{"compound": "the reaction CH2CHCH2* → CH2CHCH* + H* on Al/Cu-terminated θ-CuAl2(101)", "method": "r2SCAN+rVV10//rev-vdW-DF2", "remark": "the same calculation in rev-vdW-DF2 missed its lab check; the surface itself rearranges", "reaction barrier measured from the adsorbed reactant [eV]": 1.16}
{"compound": "N_O near the a-HfO2/a-InGaZn4O7 interface", "system": "within non-crystalline InGaZn4O7, 0.5 Å from interface no. 1", "method": "HSE06", "remark": "one site in one model; the glass itself may hold the carrier; the defect moves or rebonds away from this site; this method missed its lab check", "thermodynamic transition level ε(+3/-1) relative to the valence band maximum of amorphous InGaZn4O7 [eV]": 1.89}
{"compound": "diamond cubic Si", "space_group": "Fd-3m", "system": "S on Si's site next to Sb on Si's site, in its lowest form at each charge", "method": "DD-r2SCAN", "relaxation volume in charge state +1 with the Fermi level at the valence band maximum [Å^3]": 10.8, "V_rel (q = +1, EF = CBM) [Å^3]": 8.1, "slope of defect formation energy vs. (001) biaxial tensile strain, charge state +1, Fermi level at VBM [meV/%]": -84, "rate of change of the formation energy with uniaxial-stress tensile strain along [110], q = +1, Fermi energy at the valence band edge, lowest value over orientations [meV/%]": -88, "maximum strain derivative of the defect formation energy over orientations, uniaxial tension along [110], charge state +1, Fermi level at the VBM [meV/%]": 9}
{"compound": "Pbcn ZrO2 (100) slab in vacuum (6 cation layers)", "system": "1 adsorbed HF per face per 29 Å² surface unit cell, indices based on a 5.0 × 5.6 × 5.2 Å unit cell", "method": "r2SCAN+rVV10", "remark": "not checked against measurements; the Pbcn crystal isn't quite a minimum", "d_1,2 (cation layers numbered from the surface, mean of both surfaces) [angstrom]": 2.335, "d_2,3 (cation layers numbered from the surface, mean of both surfaces) [angstrom]": 2.603, "d_3,4 (cation layers numbered from the surface, mean of both surfaces) [angstrom]": 2.369}
{"compound": "clean (11-20) surface of InN", "system": "reaction N2H4(g) → NH2* + NH2* (dissociative adsorption; NH2 goes to the N atom and NH2 to the In atom) at two bonded surface atoms (bare In and bare N), 1.40 nm² surface cell", "method": "r2SCAN+rVV10", "remark": "this method missed its lab check on barriers; a higher saddle may lie on the way", "transition-state energy relative to the adsorbed state [eV]": 3.43, "ETS relative to separated reactants [eV]": 1.37, "ΔE‡_rev [eV]": 3.06}
{"compound": "reaction Ru(cymene)(tmm)* → Ru(CH2C(CH)CH2)(cymene)* + H* on Ru(0001) precovered with 7.5 O per nm²", "system": "1.59 nm² cell, cymene: p-cymene, tmm: trimethylenemethane", "method": "harmonic transition-state theory on rev-vdW-DF2", "remark": "this method missed its lab check on clean surfaces' barriers; any barrier to entering the layer is left out; may be too fast, as any rise to the separated fragments isn't counted", "log10 of the reactive sticking probability at 300 °C, assuming no blocking by the layer": 0.0}
{"compound": "amorphous In-Ga-Zn oxide (In:Ga:Zn = 2:3:1)", "system": "Zn atom (bonded to 5 O; 3.32 Å from the defect) at an O vacancy holding two H (charge 0; as two H on metals; the missing O was bonded to 1 In, 2 Ga and 1 Zn; nearest metals Ga at 2.0 Å, Ga at 2.2 Å, In at 2.3 Å, Zn at 2.8 Å and Ga at 3.4 Å)", "method": "r²SCAN", "remark": "not checked against measurements; a learned potential made the glass; with the core hole its sign may differ", "initial-state ΔBE(Zn 1s) vs. the Zn mean in the defect-free film [eV]": -0.43, "ΔEB(Zn 1s, initial state) with respect to the same site in the defect-free cell [eV]": 0.10}
{"compound": "single Os adatom on clean α-Al2O3(0001)", "method": "r2SCAN+rVV10", "remark": "this method missed its lab check on metal adatoms", "adatom adsorption energy, E_ads = E(slab+atom) − E(slab) − E(atom) [eV]": -2.155}
{"compound": "the reaction CH3C(CH2)CH2* → CH2CCH2* + CH3* on Al/Cu-terminated η2-CuAl(001) (axes b < c < a)", "method": "harmonic transition-state theory on r2SCAN+rVV10//rev-vdW-DF2", "remark": "the same calculation in rev-vdW-DF2 missed its lab check on barriers", "log10 of the forward rate constant in s⁻¹ at 200 °C": -7.5, "log10 of the forward rate constant in s⁻¹ at 300 °C": -3.9, "log10 of the forward rate constant in s⁻¹ at 400 °C": -1.4, "log10 of the reverse reaction rate per site in s⁻¹ at unit coverages and 300 °C": -4.4}
{"compound": "rutile SnO2", "space_group": "P4_2/mnm, No. 136", "system": "defect pair of In at the Sn position and In at the Sn position (In_Sn–In_Sn), q = 0, S = 1, approx. Cs point group", "method": "r2SCAN on HSE06 geometries", "total net spin on indium atoms [electrons]": -0.01, "total net spin on oxygen atoms [electrons]": 2.05, "total net spin on tin atoms [electrons]": -0.04}
{"compound": "bixbyite Y2O3", "system": "Si at the Y position (Si_Y), 6-fold O-coordinated Y site, mean distance 2.28 Å, total magnetic moment 0 μB for q = -1 and 1 μB for q = -2, metastable configuration for q = -2", "method": "r²SCAN", "remark": "it has rearranged away from the named sites; one charge would lose its carrier to a band; the host itself traps this carrier about as well; this method missed its lab check", "(-1/-2) charge transition level above the VBM [eV]": 4.81, "(-1/-2) charge transition level below the CBM [eV]": -0.14}
{"compound": "ligand-exchange pathway from WO2(CH3)Cl + Al(CH3)3 to WO2(CH3)2 + Al(CH3)2Cl in the gas phase", "method": "transition-state theory with Eckart tunneling on ωB97M-V//ωB97X-D3(BJ)", "remark": "not checked against measurements; overstated, as the saddle lies below the reactants; the pair may be trapped as a complex", "log₁₀[k∞(100 °C)/(cm³ molec⁻¹ s⁻¹)]": -9.6, "log₁₀[k∞(200 °C)/(cm³ molec⁻¹ s⁻¹)]": -10.4, "log₁₀[k∞(300 °C)/(cm³ molec⁻¹ s⁻¹)]": -11.3, "log₁₀[k∞(400 °C)/(cm³ molec⁻¹ s⁻¹)]": -11.9}
{"compound": "amorphous InGaZnO4 (cooled at 3 K/ps)", "system": "O atom (bonded to 2 In, 1 Ga and 1 Zn; 2.97 Å from the defect) at interstitial H (charge -1; as a hydroxyl; nearest metals Zn at 2.5 Å, In at 2.6 Å, In at 2.7 Å, In at 2.7 Å and In at 2.7 Å)", "method": "r²SCAN", "remark": "not checked against measurements; a learned potential made the glass; metals trap two of the electrons, and in HSE06 such forms are almost never as stable as charge +1; includes a lasting rearrangement of the glass; without the cell's charged background, about 0.2 eV higher per unit of positive charge; with the core hole its sign may differ", "initial-state ΔBE(O 1s) vs. the O mean in the defect-free film [eV]": 0.21, "ΔEB(O 1s, initial state) with respect to the same site in the defect-free cell [eV]": 0.12}
{"compound": "the reaction Al(C2H5)3Cl* + ZrCpCl2* → Zr(C2H5)CpCl2* + Al(C2H5)2Cl* on Al-terminated D023-ZrAl3(110)", "method": "rev-vdW-DF2", "remark": "this method puts whole depositions too far uphill; a bond is so stretched that an adsorbate may be little more than its pieces", "energy change of the surface reaction, each species adsorbed on its own [eV]": -0.12}
{"compound": "solid Ir(C5Me5)(cod)", "system": "hypothetical molecular crystal, P21/c, primitive cell containing 4 f.u., structure prototype: the Co analog", "method": "rev-vdW-DF2", "lowest Γ-point optical phonon wavenumber [cm⁻¹]": 30}
{"compound": "perovskite SrTiO3 with 1 In for Ti and 1 Nb for Ti in 8 formula units", "system": "lowest arrangement found, stress-free, space group P1, pseudocubic axes a ≤ b ≤ c", "method": "PBEsol on r2SCAN+rVV10 geometries", "remark": "not checked against measurements", "mean Sr Born charge Z* parallel to a [e]": 2.56, "average Born effective charge of Sr along the b axis [e]": 2.53, "⟨Z*cc⟩ of Sr [e]": 2.57, "mean Ti Born charge Z* parallel to a [e]": 6.63, "average Born effective charge of Ti along the b axis [e]": 6.40, "⟨Z*cc⟩ of Ti [e]": 6.62}